DFT results

Crystal & Space group & System & Theory & Remark & Result \\
\hline
AlCrLa$_2$O$_6$ & R$\bar{3}$, no. 148 & H$_{i}$ center & r2SCAN+U & - & binding energy of a single interstitial H atom -2.72 eV; effective volume of one added hydrogen atom 11.9 Å³; change in total cell magnetisation on addition of one hydrogen atom 1 Bohr magnetons \\
Al$_3$CrFeMnSi$_3$ & C2/m, no. 12 & H$_{i}$ center & r2SCAN meta-GGA & may include the filling of a band & binding energy of a single interstitial H atom -0.82 eV \\
C$_{18}$Nb$_{13}$Yb$_6$ & R$\bar{3}$, no. 148 & H$_{i}$ center & r2SCAN meta-GGA & - & binding energy of a single interstitial H atom 1.59 eV; effective volume of one added hydrogen atom 0.3 Å³; change in total cell magnetisation on addition of one hydrogen atom 0.00 Bohr magnetons \\
AlLiMo$_2$N$_4$ & Pnnm, no. 58 & H$_{i}$ center & r2SCAN meta-GGA & may include the filling of a band & binding energy of a single interstitial H atom -2.13 eV \\
GeNbSb & Pnma, no. 62 & H$_{i}$ center & r2SCAN meta-GGA & - & binding energy of a single interstitial H atom -1.14 eV; effective volume of one added hydrogen atom 4.6 Å³; change in total cell magnetisation on addition of one hydrogen atom 0.00 Bohr magnetons \\
La$_7$Pd$_3$ & P6$_3$mc, no. 186 & H$_{i}$ center & BEEF-vdW & - & binding energy of a single interstitial H atom 0.65 eV; effective volume of one added hydrogen atom 6.3 Å³; change in total cell magnetisation on addition of one hydrogen atom 0.00 Bohr magnetons \\
ZrTa2C3 & P63/mmc & interstitial H & r2SCAN meta-GGA & - & binding energy of a single interstitial H atom -1.14 eV; effective volume of one added hydrogen atom 1.8 Å³; change in total cell magnetisation on addition of one hydrogen atom 0.00 Bohr magnetons \\
GaNi$_6$Pt & Fm$\bar{3}$m, no. 225 & H$_{i}$ center & r2SCAN meta-GGA & in a cell of 8 atoms & binding energy of a single interstitial H atom 0.03 eV; effective volume of one added hydrogen atom 1.6 Å³ \\